First-principles data

Within GLLB-SC, soda niter (NaNO3) is found to have an electron effective mass m* of 2.48 m0.

Within GFN1-xTB (tight binding), Ge2SiC (P-4m2) (-3% uniaxial strain along [001]) is found to have a volume of 17.8 Å^3/atom.